According to r2SCAN meta-GGA, orthorhombic K₂WOF₄ in Cmcm, No. 63 has a computed energy gap of 1.1 eV.
According to DFT-LDA, orthorhombic Pd₂InSb in Pmma, No. 51 has a density of states N(E) averaged over approximately EF ± 0.2 eV of 0.402 states/eV per atom.
At the PW91 level, monoclinic Hf₂TiMoO₈ in Cm, No. 8 shows a volume of 14 Å^3/atom.
According to DFT (PBE), rhombohedral Li₂NbBiSe₆ in R3̄, No. 148 (remark: doubtful: it includes the strain energy of another functional's geometry) has a formation enthalpy of -0.5 eV/atom.
According to PBE+D3(BJ), cubic aluminum antimonide in F4̄3m, No. 216 (+1.6% uniaxial strain parallel to [110]) has an E(ε) − E(0) of 1.750 meV/atom and a uniaxial tensile stress (negative in compression) of 1.207 GPa.
According to DFT (PBEsol), tetragonal Hg₂PbS₂Se in I4̄m2, No. 119 has a me* of 0.28 m_0.
At the LDA (VWN)+U level, monoclinic MnGeS₂ in C2/m, No. 12 ((001) biaxial strain, ε = -1.5%) shows a maximum local spin moment of 4.439 μ_B.
At the DFT (PBE) level, cubic perovskite barium titanate ((110) biaxial strain, ε = -3%) shows a hole conductivity effective mass (directional harmonic mean) of 1.125 m_0, an E(ε) − E(0) of 28.88 meV/atom and an average in-plane stress (tensile positive) of -12.47 GPa.